| formula | space group | system | method | result |
|---|---|---|---|---|
| Ta3B2(101) | P4/mbm | 5.8 Å film | DFT (PBEsol) | calculated band gap 0.00 eV |
| AuBa2P(11-20) | R3m | 6.8 Å film | DFT (PBEsol) | ionization potential 3.03 eV |
| GaCuMn | P-6m2 | - | DFT (PBEsol) | longitudinal speed of sound in a polycrystal 5.292 km/s; transverse speed of sound in a polycrystal 2.965 km/s; elastic Debye temperature 420.6 K |
| double perovskite NbLa2LiO6 | - | - | HISS | calculated band gap 5.91 eV |